First-principles data

RPBE run on BaPbOS (space group R3m), +2% uniaxial strain along [0001] finished: average electron effective mass = 0.30 m₀
DFT (PBEsol) run on ordered Ga₀.₇₅Al₀.₂₅N (space group R3m) finished: average electron effective mass = 0.19 m₀
DFT (PBEsol) run on Mg2Cd2SSeTe2 (space group Pmm2) finished: average electron effective mass = 0.14 m₀
vdW-DF-cx run on ordered Mg₀.₄Zn₀.₆O (space group I4̄m2) finished: average electron effective mass = 0.24 m₀
r2SCAN meta-GGA run on Ge2PBr, sheet, +2% biaxial strain in its plane finished: average electron effective mass = 0.18 m₀
DFT (PBE) run on ordered Ca₀.₅Sr₀.₅TiO₃ (space group P4mm), (001) biaxial strain, ε = -1.5% (remark: doubtful) finished: average electron effective mass = 0.70 m₀
DFT (PBE) run on ordered Mg₀.₃₇₅Cd₀.₂₅Zn₀.₃₇₅O (space group P3m1), uniaxially strained by +3% along [11̄00] finished: average electron effective mass = 0.19 m₀
revTPSS run on MoS₂ (molybdenum disulfide), two-dimensional crystal, strained +4.5% along both in-plane axes finished: average electron effective mass = 0.38 m₀
SCAN run on ordered Hf₀.₅Zr₀.₅SiO₄ (space group Pm) (remark: doubtful) finished: average electron effective mass = 2.01 m₀
DFT (PBEsol) run on PbAl₂TiO₆ (space group I4̄2m) finished: average electron effective mass = 1.40 m₀
DFT (PBEsol) run on Zr₂TiSiO₈ (space group I4̄m2) (remark: doubtful) finished: average electron effective mass = 1.59 m₀
DFT (PBEsol) run on andalusite (Al₂SiO₅), uniaxially strained by +3% along [001] finished: average electron effective mass = 0.43 m₀